With HSE06, we obtain for P42/nmc HfO2 containing 6.25% uncompensated V_O per O site (Hf32O60 cell at its equilibrium lattice parameters) (remark: not checked against measurements; the tetragonal cell is distorted, and is tetragonal only on average) a theoretical band gap (counting any defect levels) of 1.37 eV.
Calculations on polar orthorhombic (Pca21) ZrO2 with In on 6.25% of the cation sites and Ta on 6.25% of the cation sites (stress-free, one quasi-random Zr28In2Ta2O64 cell) with HSE06 on r2SCAN+rVV10 geometries (remark: not checked against measurements) yield a theoretical band gap (counting any defect levels) of 5.29 eV.
Calculations on w-AlN with a 180° domain wall on (10-10) (IDB* boundary on {10-10}, -4% equibiaxial strain ⊥ c) with HSE06 on r2SCAN+rVV10 geometries (remark: not checked against measurements; small changes of the gap are unreliable) yield a theoretical band gap (of a single domain, on the supercell's k-mesh) of 6.10 eV, a theoretical band gap (with the walls, on the supercell's k-mesh) of 6.10 eV, a valence band edge relative to a single domain's of -0.02 eV and a conduction band edge relative to a single domain's of -0.02 eV.
Calculations on Ca-substituted wurtzite GaN, 12.5% on cation sites, with 4.17% of N sites vacant to compensate (cell relaxed to zero stress, single Ga42Ca6N46 SQS, lowest-energy polarization inversion path found with no imposed uniformity, 48 f.u.) with HSE06 on r2SCAN+rVV10 geometries yield a theoretical band gap (at the transition state) of 1.25 eV.